| compound | space group | case | method | result |
|---|---|---|---|---|
| PdIn2 intermetallic | I4/mcm, tetragonal | - | WC | electronic DOS in a window of about ±0.4 eV centered on the Fermi energy 0.420 states/eV per atom |
| HfPd2Cu intermetallic | P4/mmm, tetragonal | neutral vacant palladium site (Va_Pd), calculated in a cell of 32 atoms | GGA-PBEsol | electronic DOS in a window of about ±0.4 eV centered on the Fermi energy 0.353 states/eV per atom |
| Zr6SnBi2 intermetallic | P31m, trigonal | - | r²SCAN+SOC | electronic DOS in a window of about ±0.4 eV centered on the Fermi energy 0.606 states/eV per atom |
| calcium copper platinum germanide (CaCuPtGe2) | I-4m2, tetragonal | hafnium atom occupying a calcium lattice site (Hf_Ca), substituted fraction x = 1/5 | r²SCAN | electronic DOS in a window of about ±0.4 eV centered on the Fermi energy 0.405 states/eV per atom |
| lanthanum silver silicide (La2AgSi3) | Fmmm, orthorhombic | neutral vacant silicon site (Va_Si) (site 1 of 2), calculated in a cell of 24 atoms | GGA-PBEsol | electronic DOS in a window of about ±0.4 eV centered on the Fermi energy 0.545 states/eV per atom |
| rhodium silver silicide (Rh2AgSi) | P4/mmm, tetragonal | - | r²SCAN | electronic DOS in a window of about ±0.4 eV centered on the Fermi energy 0.451 states/eV per atom |
| CrB-type zirconium monosilicide | - | manganese atom occupying a silicon lattice site (Mn_Si), substituted fraction x = 1/12 | HSE06 | electronic DOS in a window of about ±0.4 eV centered on the Fermi energy 0.295 states/eV per atom; spin polarization around the Fermi energy 4.33 %; net spin magnetisation per cell 4.351 μ_B; highest spin magnetic moment among all atomic sites 4.014 μ_B |
| Al5InP4Sb2 | P3m1, trigonal | tin atom occupying an aluminum lattice site (Sn_Al) (site 1 of 5), substituted fraction x = 1/15 | r²SCAN | electronic DOS in a window of about ±0.4 eV centered on the Fermi energy 0.099 states/eV per atom |